formula; symmetry; functional; result; measured
AlGaHgSc; #47; r2SCAN meta-GGA; "density 7.736 g/cm³; mean distance to the nearest neighbour 2.923 Å; lattice constant a 4.133 Å; lattice constant b 4.135 Å; lattice constant c 4.299 Å; mean distance from the Hg site to its 12 nearest neighbours 2.962 Å"; -
GeS4Se4Sn2Ti; #1; r2SCAN+D3(BJ); "density 4.728 g/cm³; mean distance to the nearest neighbour 2.442 Å; lattice constant a 7.015 Å; lattice constant b 7.131 Å; lattice constant c 7.327 Å; mean distance from Ge to its 6 nearest neighbours 2.584 Å"; -
RuZn2; #123; r2SCAN meta-GGA; "density 7.593 g/cm³; mean distance to the nearest neighbour 2.558 Å; lattice constant a 4.382 Å; lattice constant c 2.641 Å; mean distance from the Zn site to its 10 nearest neighbours 2.791 Å"; -
Cs2K2ZnAs2; R-3m; HSE06 hybrid DFT; "density 3.171 g/cm³; mean distance to the nearest neighbour 2.976 Å; lattice constant a 6.158 Å; lattice constant c 26.75 Å; mean distance from the As site to its first shell of neighbours 2.311 Å"; -
CdSeTeZn; #160; DFT (PBEsol); "density 5.693 g/cm³; mean distance to the nearest neighbour 2.585 Å; lattice constant a 4.270 Å; lattice constant c 21.30 Å; mean distance from the Cd site to its 4 nearest neighbours 2.710 Å"; -
AgAl2Cu5; #123; r2SCAN meta-GGA; "density 7.742 g/cm³; mean distance to the nearest neighbour 2.579 Å; lattice constant a 3.780 Å; lattice constant c 7.200 Å; mean distance from the Al site to its 12 nearest neighbours 2.631 Å"; -
C2NbV2; #166; r2SCAN meta-GGA; "density 6.533 g/cm³; mean distance to the nearest neighbour 2.058 Å; lattice constant a 3.022 Å; lattice constant c 21.10 Å; mean distance from the Nb site to its 6 nearest neighbours 2.234 Å"; -
aluminum orthoarsenate; #141; r2SCAN meta-GGA; "density 4.682 g/cm³; mean distance to the nearest neighbour 1.716 Å; lattice constant a 6.156 Å; lattice constant c 6.212 Å; mean distance from the Al site to its 8 nearest neighbours 2.106 Å"; AlAsO4 (P3121): density = 3.25 g/cm³